Computed values

* Pt, thin film exposing the (10-10) face, about 10 Å thick, with iridium in place of the outermost platinum: DFT (LDA) (remark: doubtful) N(E) within ~0.2 eV of E_F 1.390 states/eV per atom
* tetragonal Sc5Bi4Se in No. 139: HISS N(E) within ~0.2 eV of E_F 0.213 states/eV per atom